Computed values

CHNC* → CH* + CN* reaction on silicon-terminated IrSi(011) (axes b < a < c) / RPBE//rev-vdW-DF2 (remark: not checked against measurements) / ΔrE for separately adsorbed species 0.53 eV
α-quartz SiO2(10-10) with 7.6 vicinal silanols per nm², recoil ejection of OH from the surface, surface-normal impulse toward the vacuum on all of OH, linked to the slab by 1 O–Si bond, its O located 0.01 Å below the uppermost atom, 1.31 nm² cell at 0 K / PBEsol on r²SCAN geometries (remark: not checked against measurements) / frozen-fragment dissociation energy for loss of neutral OH 6.72 eV
pre-reactive complex in the gas-phase insertion reaction of MoOF₄ with SiF₂ to give MoO(SiF₃)F₃, singlet spin state / PW6B95-D3(BJ)//ωB97X-D3(BJ) (remark: not checked against measurements) / H − H(separated reactants) at 298 K -34.0 kJ/mol
elementary step *WBr₅ + *Si(CH₃)₃ → *WBr₄ + *SiBr(CH₃)₃ on the W(110) surface / r²SCAN+rVV10//rev-vdW-DF2 (remark: this method puts whole depositions too far uphill) / ΔrE for separately adsorbed species 0.75 eV
organosilicate glass (SiCOH) with two methyl groups to three Si (modelled as Si27C18O45H54), reaction Si-CH3 + NH3 → Si-NH2 + CH4 of one molecule with one Si-CH3 bond, at one 1.84 Å bond picked as typical, with the attacked Si bonded to 3 O and 1 C, and the leaving C to 3 H and 1 Si at angles of 109°, 111° and 113° to the bond / r²SCAN+rVV10 (remark: barely checked against measurements; the glass is a bond-switching model; probably about 0.2 eV too low, to judge by coupled cluster on molecules) / TS energy (relative to the isolated molecule and bare glass) 2.25 eV / E_act with respect to the molecule's most favorable state next to the bond 2.56 eV
monoclinic HfO₂, Au_Hf center, charge 0, spin 1/2, about C1 symmetry, nucleus: Hf with 7 O at 2.04 to 2.25 Å, 3.49 Å from the atom with the most spin / hybrid DFT (HSE06) (remark: this charge is never the stable one; the isotropic part lacks core polarization) / ¹⁷⁷Hf Fermi contact hyperfine interaction -5.43 MHz / ¹⁷⁷Hf anisotropic hyperfine parameter b (A∥ = a + 2b) 0.35 MHz
the gas-phase dissociative ionization e⁻ + SnH3(SiMe3) → SnH2(SiMe3) + H⁺ + 2 e⁻ / CCSD(T)//ωB97X-D3(BJ) (remark: not checked against measurements) / reaction threshold energy from thermochemistry at 0 K 16.72 eV
amorphous oxide with a metal composition of In:Ga:Zn = 2:2:1, Ga atom (bonded to 4 O at 1.82 to 1.91 Å) (the lower in coupling of 2 such), quenched sample no. 6, free of defects / LAK on r²SCAN geometries (remark: such values missed their lab check; a learned potential made the glass) / nuclear quadrupole coupling constant C_Q of ⁷¹Ga 18.6 MHz
reaction Al(MeCp)(CH3)2* → Al(CH3)2* + (MeCp)* on Al/Sc-terminated Al3Sc(111) / r²SCAN+rVV10//rev-vdW-DF2 (remark: this method puts whole depositions too far uphill) / ΔrE for separately adsorbed species -0.93 eV
CO₂ on Si-terminated tetragonal MoSi₂(112) / rev-vdW-DF2 / adsorption zero-point energy difference, adsorbed minus free state 0 eV / net Bader charge of the adsorbate -1.46 e / work function shift on adsorption at 1 adsorbate per 1.24 nm² 0.28 eV / harmonic ν_max of the adsorbate 1294 cm⁻¹
orthorhombic Ta₃N₅ in No. 63, W_Ta center, 8f position, CN = 6 (N), average neighbour distance 2.09 Å / r²SCAN with HSE06 band edges / maximum stable charge state, q_max 1 e / lowest stable charge state q 0.00 e
Ru (0001), bare, reaction CoCp2 → Co(C5H5)* + C5H5* (CoCp2 = bis(cyclopentadienyl)cobalt), surface cell area 1.01 nm², p = 10 Pa / transition-state theory on rev-vdW-DF2//r²SCAN+rVV10 (remark: this method missed its lab check on sticking probabilities; a higher saddle may lie on the way; an unconfirmed saddle; crowded by its periodic images; its electronic state is in doubt; with estimated vibrations) / lg(r_net / s⁻¹) per site, competing pathways excluded, T = 150 °C 4.0 / lg(r_net / s⁻¹) per site, competing pathways excluded, T = 250 °C 4.2 / lg(r_net / s⁻¹) per site, competing pathways excluded, T = 350 °C 4.2 / lg(r_net / s⁻¹) per site, competing pathways excluded, T = 450 °C 4.1